Simulation summary

## Y2Si2O7 [P21/m], Ta substituting for Y, 1 in 8
PBEsol results
energy of substitution: 6.4 eV

## zinc blende GaAs [F-43m, cubic], chlorine-on-arsenic substitution (Cl_As), 1 in every 27 substituted
rVV10 results
remark: doubtful
energy of substitution: 0.2 eV

## InAl2As3 [Pmn21], Ga substituting for In, 1 in 4
SevenNet-l3i5 (machine-learned potential) results
energy of substitution: -0.3 eV

## tetragonal W2Rh9Ga [P4/mmm, tetragonal], indium-on-gallium substitution (In_Ga), 1 in every 4 substituted
PET-OMAD-S (machine-learned potential) results
energy of substitution: 0.6 eV